Simulation summary

Within r2SCAN, Au3 Pd6 Te1 (P2₁/m) is found to have a n(Te 5p) per atom summed over filled states of 3.8 and a centroid of the occupied Te 5p PDOS (E_F = 0) of -5.17 eV. Within r2SCAN+rVV10, Sc2Te3 (Fddd) is found to have a bulk elastic modulus of 42 GPa.